crystal & case & method & remark & result \\
\hline
single Br atom on a pristine freestanding 1H-WS$_2$ monolayer & where it lands & r2SCAN+rVV10 & - & theoretical Γ-point band gap (81-atom sheet supercell) 0.77 eV \\
one Ne atom on free-standing monolayer h-BN with a triangular 16-atom hole (ten B and six N) whose 12 rim atoms are replaced by O & the relaxed defect's two sides differ, and one is called the upper, in its physisorption well on the upper side & HSE06-D3(BJ) on r2SCAN+rVV10 geometries & - & theoretical Γ-point band gap (112-atom sheet supercell) 6.05 eV \\
one He atom on free-standing monolayer 1H-WS2 with a vacancy of one W and three of its S neighbours (cut from the upper face) & in its physisorption well on the upper side & HSE06-D3(BJ) on r2SCAN+rVV10 geometries & the defect has reconstructed, with an atom moved to another site & theoretical Γ-point band gap (77-atom sheet supercell) 1.38 eV \\
single H atom on a freestanding h-BN monolayer with one N vacancy & the relaxed defect's two sides differ, and one is called the upper, at the transition state for passing through & HSE06-D3(BJ) on r2SCAN+rVV10 geometries & - & theoretical Γ-point band gap (71-atom sheet supercell) 3.62 eV \\
one S atom on free-standing monolayer h-BN with a four-vacancy pore of one removed N and its three neighbours, its 6 rim atoms exchanged for O & where it lands & r2SCAN+rVV10 & - & theoretical Γ-point band gap (68-atom sheet supercell) 1.27 eV \\